Computed values

Compound, Symmetry, Method, Density of states within about 0.4 eV of the Fermi energy [states/eV per atom]
Pb2Cd2SeS3, "I4/mmm, tetragonal", PBE, 0.140